Simulation summary

* α-cristobalite SiO<sub>2</sub> (101) with a trimethylsiloxy grafting density of 2.4 nm⁻² and a surface OH density of 2.4 nm⁻², O atom (in a molecule with no bond to the surface; bonded to C; accepting an H bond from O) of intact adsorbed butanal, coverage 0.61 per nm²: HSE06 ΔSCF on r2SCAN+rVV10 geometries (remark: its lab check passed, but had no case like this; one of several forms of this termination; at best metastable, as a reacted form is lower; less sure, as electrons probably drifted into a level that the hole pulls down) binding energy E<sub>b</sub> of the oxygen 1s level with respect to the vacuum level of the surface without adsorbates (calibrated to one measured line) 537.49 eV, O 1s BE shift from the substrate signal 0.26 eV
* hydroxylated monoclinic HfO2(001), with 7.6 bridging OH per nm², surface O atom (bonded to H and 2 Hf, and to Hf of the adsorbate; 0.2 Å above the adsorbate-free surface's top heavy atom) beside the adsorbed product of the step O-Hf(NMe2)3* + H2O → O-Hf(NMe2)2(OH)* + HNMe2 (earlier: Hf(NMe2)4 binds at O-H and loses NMe2 as HNMe2), coverage 0.95 per nm²: HSE06 ΔSCF on r2SCAN+rVV10 geometries (remark: its lab check passed, but had no case like this; the product may have lower forms) binding energy E<sub>b</sub> of the oxygen 1s level with respect to the vacuum level of the surface without adsorbates (calibrated to one measured line) 537.14 eV, O 1s BE shift from the substrate signal 1.83 eV
* TiO<sub>2</sub>(001) (anatase, hydroxylated, terminal OH at 4.7 nm⁻²), surface O atom (bonded to H and Ti, and to Ga of the adsorbate; donating an H bond to O; 0.1 Å below the adsorbate-free surface's top heavy atom) beside intact adsorbed GaMe3, coverage 0.78 per nm²: HSE06 ΔSCF on r2SCAN+rVV10 geometries (remark: its lab check passed, but had no case like this; the real surface's full reconstruction is left out) binding energy E<sub>b</sub> of the oxygen 1s level with respect to the vacuum level of the surface without adsorbates (calibrated to one measured line) 536.55 eV, O 1s BE shift from the substrate signal 0.80 eV
* bare Cu(111) surface, O atom (bonded to C; one of 6 alike) of intact adsorbed dicobalt hexacarbonyl tert-butylacetylene, coverage 0.67 per nm²: PBEsol ΔSCF on r2SCAN+rVV10 geometries (remark: its lab check passed, but had no case like this; partly dissociated, with a bond stretched by over 18%) O 1s BE (vs. E<sub>F</sub>, one-point calibration to experiment) 531.68 eV